Simulation summary

diamond cubic silicon in Fd-3m, Cr_i-Zn_Si complex, charge +1, spin 3/2, about C3v symmetry, nucleus: Si with 4 Si at 2.34 to 2.40 Å and 1 Cr at 2.57 Å, 2.57 Å from the atom with the most spin, mean of 3 alike
functional: DFT-HSE06
remark: may be spin-contaminated; the isotropic part lacks core polarization
Si-29 contact hyperfine constant: 5.99 MHz
anisotropic ²⁹Si hyperfine constant b (A∥ = a + 2b): 1.31 MHz

4H-SiC in P63mc, C on Si's site next to vanadium (V, which isn't a vacancy) on Si's site, 4H polytype, charge -1, spin 1, on the quasi-cubic site of Si and the quasi-cubic site of Si, about C1 symmetry, nucleus: Si with 4 C at 1.85 to 1.91 Å, 3.17 Å from the atom with the most spin
functional: PBEsol on HSE06 geometries
remark: the isotropic part lacks core polarization
Si-29 contact hyperfine constant: -18.7 MHz
anisotropic ²⁹Si hyperfine constant b (A∥ = a + 2b): -0.75 MHz

zinc-blende SiGe in F-43m, Mn on Si's site, an ordered alloy, charge -1, spin 2, about Cs symmetry, nucleus: Si with 4 Ge at 2.37 to 2.41 Å, 3.95 Å from the atom with the most spin, mean of 2 alike
functional: DD-PBE0 on HSE06 geometries
remark: may be spin-contaminated; the isotropic part lacks core polarization
Si-29 contact hyperfine constant: -5.81 MHz
anisotropic ²⁹Si hyperfine constant b (A∥ = a + 2b): -0.40 MHz

α-quartz SiO2 in P3221, N on O's site next to Zr on Si's site, charge +2, spin 1/2, about C1 symmetry, nucleus: Si with 3 O at 1.58 to 1.69 Å and 1 N at 1.79 Å, 1.79 Å from the atom with the most spin
functional: DD-PBE0 on HSE06 geometries
remark: the isotropic part lacks core polarization
Si-29 contact hyperfine constant: 19.1 MHz
anisotropic ²⁹Si hyperfine constant b (A∥ = a + 2b): -1.60 MHz

beta-silicon nitride, Si_N-Hf_Si complex, charge -2, spin 1/2, on the N site with 3 Si at a mean 1.74 Å, about C1 symmetry, nucleus: Si with 3 N at 1.75 to 1.87 Å and 1 Si at 2.46 Å, 2.46 Å from the atom with the most spin
functional: DFT-HSE06
remark: the isotropic part lacks core polarization
Si-29 contact hyperfine constant: 8.70 MHz
anisotropic ²⁹Si hyperfine constant b (A∥ = a + 2b): -0.96 MHz